First-principles data

Formula; Symmetry; System; expt.; Theory; Remark; Result
LaOBiS2; -; free-standing 2D crystal; -; PBE; -; ΔE_f -1.74 eV atom⁻¹
hexagonal close-packed ruthenium; -; (10-10) slab, 7.0-Å-thick slab; -; PBEsol; -; electronic DOS in a window of about ±0.2 eV centered on the Fermi energy 1.413 states/eV per atom
orthorhombic Au3K2; Immm, orthorhombic; (100) slab, 4.8-Å-thick slab; -; r2SCAN; doubtful; electron work function 3.51 eV
tetragonal hafnium oxide; P42/nmc, tetragonal; Ta-on-Hf substitution (Ta(Hf)), +0.5% (001) epitaxial strain, dopant fraction 1/8; -; PBEsol; doubtful; energy of substitution 3.75 eV
rhombohedral NbBiLi2O6; R-3, rhombohedral; (11-20) slab, 10.5-Å-thick slab; -; HSE06@PBE; -; calculated band-gap energy 2.24 eV
ZrSnTe4; P2/m; sheet, 2 layers; -; PBE+D3(BJ); -; electron work function 5.18 eV
trigonal W2S3Se; P3m1, trigonal; neutral H interstitial (H(i)), supercell of 24 atoms; -; LDA; -; "calculated largest energy gap near the Fermi level 0.534 eV; calculated gap between the highest occupied and lowest unoccupied levels 0.000 eV"
tetragonal Mo2Ca2SrBa3O12; P-4m2, tetragonal; -; -; PBE; -; volume per atom 14.9 Å3/atom
Mo3Ag; P2/m; neutral Mo-on-Ag antisite, 24-atom cell; -; PBEsol; -; electronic DOS in a window of about ±0.4 eV centered on the Fermi energy 0.727 states/eV per atom
3R-niobium disulfide; R3m, rhombohedral; free-standing 2D crystal, 3L; -; rev-vdW-DF2; -; electron work function 6.34 eV
rutile vanadium dioxide; P42/mnm, tetragonal; (100) slab, 9.1-Å-thick slab; bulk VO2 (monoclinic M): band gap 0.7 eV (approximate, insulating low-temperature phase); r2SCAN; -; calculated band-gap energy 0.00 eV
monoclinic Mo2WS3Se3; Cm, monoclinic; free-standing 2D crystal, 2L; -; LDA; doubtful; IP 5.14 eV
cubic Hf4C3N; Pm-3m, cubic; neutral N-on-C antisite defect (N(C)), 32-atom supercell, referenced to the pure elements; -; r2SCAN; -; defect formation enthalpy ΔH_f -1.89 eV
trigonal selenium; -; neutral vacancy (V(Se)), 27-atom supercell, referenced to the pure elements; -; PBEsol; doubtful; defect formation enthalpy ΔH_f 1.23 eV
trigonal Mg2H2O3; P-3m1, trigonal; N-on-O substitution (N(O)) (6-fold site), 1 out of 12; -; rev-vdW-DF2; -; "net spin magnetisation per cell 1 μ_B; maximum atom-resolved spin moment 0.535 μ_B"
tetragonal lithium tetraselenophosphate; I-42m, tetragonal; (100) slab, 8.9-Å-thick slab; -; PBE; -; E_vac − E_CBM 4.16 eV
BiSbSTe2; R3m; sheet, 2 layers; -; HSE06@PBE; -; calculated band-gap energy 0.77 eV
monoclinic hafnium titanate; P21, monoclinic; (100) slab, 4.9-Å-thick slab; -; AM05; doubtful: it includes the strain energy of another functional's geometry; γ_surf 1.23 J/m²
orthorhombic AlIn2As2Sb; Imm2, orthorhombic; (010) slab, 4.3-Å-thick slab; -; LDA; -; calculated smallest direct gap 0.938 eV
hexagonal VTa2N3; P-6, hexagonal; Nb-on-Ta substitution (Nb(Ta)) (6-fold site), 25% Nb doping, -2.25% biaxial strain in the (0001) plane; -; LDA; -; "a 4.943 Å; lattice parameter c 2.829 Å; average distance from the dopant site to its 6 nearest neighbors 2.102 Å; volume change per atom -0.116 %"
cubic Pb3SiGe4; P-43m, cubic; -; -; PET-OMAD-S (machine-learned potential); -; ΔE_f 0.25 eV atom⁻¹
tetragonal AgZr2; I4/mmm, tetragonal; (001) slab, 17.9-Å-thick slab; -; PBE; -; electronic DOS in a window of about ±0.2 eV centered on the Fermi energy 1.005 states/eV per atom
beta-Ge3N4; P63/m; neutral N interstitial, 28-atom cell; -; PBEsol; -; greatest distance moved by any host atom 0.842 Å
orthorhombic AlCu6Ti; Pmm2, orthorhombic; -; -; PBEsol; -; electronic DOS in a window of about ±0.4 eV centered on the Fermi energy 0.466 states/eV per atom